* α-quartz silicon(IV) oxide, Cr_Si defect, charge -1, spin 3/2, about C2 symmetry, nucleus: Cr with 4 O at 1.83 to 1.85 Å, part of the defect and with the most spin: HSE06 (remark: not checked against measurements) ⁵³Cr quadrupole coupling constant 32.9 MHz, EFG asymmetry parameter η 0.52